Computed values

Sc₁₂Co₆Ge (space group Im3̄); r2SCAN meta-GGA (remark: another defect is cheaper); E_form of the lowest-energy stoichiometric antisite pair: 2.14 eV
Th2TeSe3 (space group Pmn21), elements: metals; r2SCAN+rVV10; E_form of the lowest-energy stoichiometric antisite pair: 6.97 eV
Ca₂ZnSn (space group Fm3̄m), elements: metals; r2SCAN meta-GGA; E_form of the lowest-energy stoichiometric antisite pair: 1.03 eV
ZrPdSn (space group F4̄3m), elements: metals; r2SCAN meta-GGA (remark: another defect is cheaper); E_form of the lowest-energy stoichiometric antisite pair: 4.70 eV